{"compound": "monoclinic ZrO2", "space_group": "P21/c", "system": "interstitial Mo", "method": "r2SCAN with HSE06 band edges", "remark": "a lower state may be missing; a further charge may be stable", "q_max (stable charge states) [e]": 6, "lower limit of the stable charge states [e]": 0.00}
{"compound": "2H-MoS₂", "system": "Mg replacing Mo", "method": "r2SCAN+rVV10 with HSE06 band edges", "q_max (stable charge states) [e]": 0.00, "lower limit of the stable charge states [e]": -2}